MACE-MPA-0 (machine-learned potential) run on Nb2RuCo3 [R-3m] finished: modulus of rigidity (Hill average) = 76.71 GPa, VRH-averaged elastic modulus E = 209.3 GPa, second-order elastic constant C11 = 356.6 GPa, second-order elastic constant C12 = 205.9 GPa, second-order elastic constant C13 = 202.7 GPa, second-order elastic constant C33 = 379.2 GPa
DFT-r2SCAN run on CdIrF6 [R-3], on the lattice of HgIrF6 finished: modulus of rigidity (Hill average) = 12.86 GPa, VRH-averaged elastic modulus E = 32.72 GPa, second-order elastic constant C11 = 32.05 GPa, second-order elastic constant C12 = 11.32 GPa, second-order elastic constant C13 = 23.13 GPa, second-order elastic constant C33 = 58.10 GPa
PET-OMat-S (machine-learned potential) run on Ti3Au2In [P4/mmm] finished: modulus of rigidity (Hill average) = 50.66 GPa, VRH-averaged elastic modulus E = 132.5 GPa, second-order elastic constant C11 = 152.9 GPa, second-order elastic constant C12 = 89.89 GPa, second-order elastic constant C13 = 93.37 GPa, second-order elastic constant C33 = 180.9 GPa
PET-OMAD-S (machine-learned potential) run on Y2In2Ge2N [I4/mmm] finished: modulus of rigidity (Hill average) = 38.82 GPa, VRH-averaged elastic modulus E = 99.65 GPa, second-order elastic constant C11 = 129.3 GPa, second-order elastic constant C12 = 48.39 GPa, second-order elastic constant C13 = 39.89 GPa, second-order elastic constant C33 = 180.8 GPa
DFT-r2SCAN run on Li2Ga2SiS6 [Cc], on the lattice of Li2In2SiS6 finished: modulus of rigidity (Hill average) = 20.07 GPa, VRH-averaged elastic modulus E = 47.30 GPa, Poisson's ratio from the Hill-averaged bulk and shear moduli = 0.178, longitudinal wave velocity of the polycrystalline aggregate = 4.506 km s⁻¹, transverse sound velocity vt of the polycrystalline aggregate = 2.819 km s⁻¹
PET-OMat-S (machine-learned potential) run on CrCo2 [Cmcm] finished: modulus of rigidity (Hill average) = 113.5 GPa, VRH-averaged elastic modulus E = 289.6 GPa, Poisson's ratio from the Hill-averaged bulk and shear moduli = 0.276, longitudinal wave velocity of the polycrystalline aggregate = 6.439 km s⁻¹, transverse sound velocity vt of the polycrystalline aggregate = 3.583 km s⁻¹, Debye temperature from elastic constants = 540.2 K
SevenNet-l3i5 (machine-learned potential) run on V3Cr3Sb2 [R32] finished: modulus of rigidity (Hill average) = 40.24 GPa, VRH-averaged elastic modulus E = 112.8 GPa, second-order elastic constant C11 = 250.0 GPa, second-order elastic constant C12 = 173.2 GPa, second-order elastic constant C13 = 155.8 GPa, second-order elastic constant C33 = 261.4 GPa
DFT-PBEsol run on strontium acetylide-II [C2/c] finished: modulus of rigidity (Hill average) = 14.09 GPa, VRH-averaged elastic modulus E = 38.50 GPa, Poisson's ratio from the Hill-averaged bulk and shear moduli = 0.366, longitudinal wave velocity of the polycrystalline aggregate = 4.483 km s⁻¹, transverse sound velocity vt of the polycrystalline aggregate = 2.063 km s⁻¹
SevenNet-0 (machine-learned potential) run on Sc4Ag2NiAl [R-3m] finished: modulus of rigidity (Hill average) = 13.00 GPa, VRH-averaged elastic modulus E = 36.94 GPa, second-order elastic constant C11 = 93.68 GPa, second-order elastic constant C12 = 71.14 GPa, second-order elastic constant C13 = 61.67 GPa, second-order elastic constant C33 = 120.8 GPa
DFT-r2SCAN run on Al2GeTe [I-42d], at 4 GPa finished: modulus of rigidity (Hill average) = 34.11 GPa, VRH-averaged elastic modulus E = 88.51 GPa, second-order elastic constant C11 = 101.9 GPa, second-order elastic constant C12 = 58.26 GPa, second-order elastic constant C13 = 57.25 GPa
PET-OMAD-S (machine-learned potential) run on Ta9Nb2 [C2/m] finished: modulus of rigidity (Hill average) = 23.47 GPa, VRH-averaged elastic modulus E = 67.33 GPa, Poisson's ratio from the Hill-averaged bulk and shear moduli = 0.434, longitudinal wave velocity of the polycrystalline aggregate = 3.608 km s⁻¹, transverse sound velocity vt of the polycrystalline aggregate = 1.230 km s⁻¹, Debye temperature from elastic constants = 159.9 K
DFT-PBEsol run on KHgTlCl6 [P312] finished: modulus of rigidity (Hill average) = 4.53 GPa, VRH-averaged elastic modulus E = 12.39 GPa, second-order elastic constant C11 = 31.94 GPa, second-order elastic constant C12 = 20.86 GPa, second-order elastic constant C13 = 10.64 GPa